Calculated properties

HfRhNiZn in I4̄m2, molybdenum-on-hafnium substitution, 1 in 8
functional: rVV10
remark: doubtful: it includes the strain energy of another functional's geometry
ΔE_sub: 2.0 eV